Within r2SCAN+rVV10, a free-standing (001) film of 6 cation layers cut from monoclinic (P21/c) ZrO2 (2×1 cell, bare, doped with 1 La for Zr and 1 interstitial H per 54 Å² cell, dopants in the middle layers) (remark: not checked against measurements) is found to have a mean effective coordination number of La of 7.2, a mean bond length of La of 2.418 Å, a mean Bader charge of La of 2.16 e, a shortest distance from La to H of 2.79 Å and a mean change in the bond vectors far from the dopants of 0.07 Å.
a vacuum-separated HfO2 (111) slab containing 6 cation planes and constructed from the non-centrosymmetric orthorhombic structure (space group Pca2_1) (polar axis c, with 1 × (OH⁻ added on the positive face and H⁺ added on the negative face), doped with 1 La for Hf and 1 interstitial H per 45 Å² cell, dopants in the outermost cation layer at the polarization's negative face) was studied in r2SCAN+rVV10 (remark: not checked against measurements), where its mean effective coordination number of La equals 6.4, its mean bond length of La equals 2.438 Å, its mean Bader charge of La equals 2.21 e, its shortest distance from La to H equals 3.26 Å and its mean change in the bond vectors far from the dopants equals 0.00 Å.